{"compound": "vacancy-ordered double perovskite rubidium hexachlorostannate", "method": "AM05", "Hill-averaged shear modulus G_H [GPa]": 5.04, "VRH Young's modulus [GPa]": 12.80, "elastic stiffness coefficient c11 [GPa]": 14.43, "elastic stiffness coefficient c12 [GPa]": 6.75, "elastic stiffness coefficient c44 [GPa]": 6.04}
{"compound": "CaTcF₆", "space_group": "P312", "method": "PET-MAD-S 1.6 (machine-learned potential)", "Hill-averaged shear modulus G_H [GPa]": 13.35, "VRH Young's modulus [GPa]": 35.46, "elastic stiffness coefficient c11 [GPa]": 40.02, "elastic stiffness coefficient c12 [GPa]": 22.79, "elastic stiffness coefficient c13 [GPa]": 34.24, "elastic stiffness coefficient c33 [GPa]": 75.56}